DFT results

Calculations on FeB-type YNi with DFT (r2SCAN) yield a mass density of 6.10 g/cc, a formation energy with respect to competing phases of -27 meV per atom, a cohesive energy of 4.76 eV per atom and a DOS(E_F) of 0.70 per eV per atom. With DFT (r2SCAN), we obtain for a (112̄3) slab of rhombohedral Sc₃MgCo₈ (R3m) a surface formation energy of 2.14 J m⁻². With DFT (r2SCAN), we obtain for a (213̄1) slab of rhombohedral LiMgH₃ (R3c) a surface formation energy of 0.72 J m⁻². Calculations on ScPd15Pb4 (P4/mmm) with DFT (r2SCAN) yield a mass density of 12.29 g/cc, a formation energy with respect to competing phases of 0 meV per atom, a cohesive energy of 4.26 eV per atom and a DOS(E_F) of 0.16 per eV per atom. With r2SCAN+rVV10, we obtain for monoclinic CoTaTe₂ (P2₁/c) a mass density of 9.01 g/cc, a formation energy with respect to competing phases of 83 meV per atom, a cohesive energy of 4.89 eV per atom and a DOS(E_F) of 0.22 per eV per atom. With r2SCAN+rVV10, we obtain for a (201) slab of orthorhombic GeI₃ (Pnma) a surface formation energy of 0.12 J m⁻². Calculations on trigonal CaMg₂(PO₄)₂ (P3̄) with DFT (r2SCAN) yield a formation energy from the elements of -2.92 eV per atom. With PBEsol+DMFT at 600 K with a fixed double counting, paramagnetic, we obtain for monoclinic Fe₅Co₄Ge (C2/m) an E_g (DMFT, paramagnetic) of 0.0 eV, a largest DMFT instantaneous local moment m_inst along the spin quantisation axis of 2.70 μ_B and a largest screened local moment along one axis from paramagnetic DMFT of 2.46 μ_B. With DFT (r2SCAN), we obtain for tetragonal BeCdGe₂P₄ (I4̄) a V/N of 19.9 A^3/atom. With DFT (r2SCAN), we obtain for orthorhombic BaCaSi (Pnma) a magnetization M of 0.00 μB/atom. Calculations on rhombohedral Li₄SrP₂ (R3̄m) with DFT (r2SCAN) yield a mass density of 2.36 g/cc, a formation energy with respect to competing phases of -13 meV per atom and a cohesive energy of 3.09 eV per atom. With hybrid DFT (HSE06), we obtain for tetragonal In₂GeSe (I4̄2d) a calculated E_gap of 0.39 eV. Calculations on triclinic ordered AuBr₀.₅Cl₁.₅ (P1̄) with r2SCAN+rVV10 yield a V/N of 25.7 A^3/atom. With DFT (r2SCAN), we obtain for a (310) slab of tetragonal BaNi₂Zn₉ (I4₁/amd) (non-spin-polarized) a surface formation energy of 1.08 J m⁻². With r2SCAN+rVV10, we obtain for the (110) surface of Al2SiS (I-42d) a surface formation energy of 0.95 J m⁻². With DFT (r2SCAN), we obtain for Fe3Co3Ga2 (Pmmm) a magnetization M of 1.51 μB/atom.